Calculated properties

Formula  System  Theory  Remark  Result
amorphous In-Zn oxide (In:Zn = 1:5)  Zn atom (neighbours O at 1.96, 1.97, 2.06 and 2.31 Å; H at 1.73 Å; nearest metal Zn at 2.67 Å; 1.73 Å from the defect) at interstitial H (charge 0; as H on metal; nearest metals Zn at 1.7 Å, Zn at 1.7 Å, Zn at 2.6 Å, Zn at 2.8 Å and Zn at 2.9 Å)  LAK on r2SCAN geometries  a learned potential made the glass; this form is never the stable one in HSE06  net s spin on the atom (in its PAW sphere) -0.006 electrons; net p spin on the atom (in its PAW sphere) 0.009 electrons; net d spin on the atom (in its PAW sphere) 0.049 electrons
removal of PH₃ from gaseous NiCl₂(PH₃) to leave NiCl₂  -  PBE0-D3(BJ)//ωB97X-D3(BJ)  not checked against measurements  bond dissociation energy at 0 K 0.86 eV